Calculated properties

GGA-PBEsol run on Sc₄Ru₂PdGa [R3̄m], (112̄0) surface, 6.8 Å thick finished: surface energy = 1.67 J/m²
HISS run on LaAgZn2 [Pnma], (100) surface, 10.5 Å film (remark: doubtful: it includes the strain energy of another functional's geometry) finished: surface energy = 1.04 J/m²
r²SCAN run on Sc3FeC4 [Immm], (010) surface, 8.6 Å film finished: surface energy = 2.44 J/m²
PET-OMAD-S (machine-learned potential) run on Ca3Al2Ge4 [C2/m], (110) surface, 15.4 Å film finished: surface energy = 0.82 J/m²
HSE12s run on Ti₄InSnC₂ [P6̄m2], (112̄0) surface, 7.8 Å thick (remark: doubtful: it includes the strain energy of another functional's geometry) finished: surface energy = 2.30 J/m²
optB88-vdW run on SrIrCoSi2 [I-4m2], (100) surface, 6.0 Å film (remark: doubtful: it includes the strain energy of another functional's geometry) finished: surface energy = 1.76 J/m²
WC run on Ca3Y [P4/nmm], (101) surface, 11.1 Å film (remark: doubtful: it includes the strain energy of another functional's geometry) finished: surface energy = 0.80 J/m²
MACE-MPA-0 (machine-learned potential) run on Ag₂CuSnTe₄ [I4̄2m], (100) surface, 15.3 Å thick finished: surface energy = 0.36 J/m²
r2SCAN+SOC run on Ag2HgGeSe3Te [Cm], (010) surface, 8.4 Å film (remark: doubtful: it includes the strain energy of another functional's geometry) finished: surface energy = 0.26 J/m²
GGA-PBEsol run on Sc2SbSe [Pmmn], (001) surface, 6.9 Å film finished: surface energy = 1.05 J/m²
HSEsol run on Hf₄C₂AsSe [P6̄m2], (112̄0) surface, 8.5 Å thick (remark: doubtful: it includes the strain energy of another functional's geometry) finished: surface energy = 2.42 J/m²
rMS-RPBEl run on AuCu₂Zn [I4/mmm], (100) surface, 5.6 Å thick (remark: doubtful: it includes the strain energy of another functional's geometry) finished: surface energy = 1.27 J/m²